Simulation summary

[r2SCAN meta-GGA] InGaZnO4 quenched into the amorphous state at 270 K ps⁻¹, O atom (bonded to 1 In, 1 Ga and 2 Zn; to 2 In and 2 Zn without the defect; 3.47 Å from the defect) at an O vacancy holding one H (charge +1; as H on metal; the missing O was bonded to 1 In, 1 Ga and 2 Zn; nearest metals Ga at 1.9 Å, Zn at 2.0 Å, In at 2.1 Å, Zn at 2.6 Å and Ga at 3.5 Å) (remark: not checked against measurements; a learned potential made the glass; without the cell's charged background, about 0.2 eV higher per unit of positive charge; with the core hole its sign may differ): initial-state contribution to the O 1s binding energy shift from the average over O atoms in the defect-free film = 0.11 eV, O 1s BE shift (initial state only, same atom, defective minus pristine) = 0.39 eV